Simulation summary

Within BEEF-vdW on rev-vdW-DF2 geometries, an ordered monolayer of the alcohol C4H10O (R-OH → RO* + ½ H2, R = butyl) on pristine (111) facet of Ni (areal density 4.81 nm⁻², 1-molecule supercell) (remark: not checked against measurements; uncertain by about 0.2 μB) is found to have a Δμ_spin of the ferromagnetic slab (coated − uncoated) of 0.1 μB per molecule.